First-principles data

crystal & space group & method & result \\
\hline
Cu$_5$In$_3$ & Pm & r²SCAN & bulk modulus 84 GPa \\
LiSi$_3$N$_4$ & Cmc2$_1$ & r²SCAN & magnetic moment 0.0 μB per atom \\
(NH$_4$)$_3$Ta$_3$Cl$_{10}$ (11$\bar{2}$0) & R$\bar{3}$m & r²SCAN & surface energy 0.1 J/m² \\
InHfSbS$_5$ & Pnma & r²SCAN+rVV10 & density 4.87 g/cm³; energy above competing phases 43 meV/atom; cohesive energy 4.42 eV/atom \\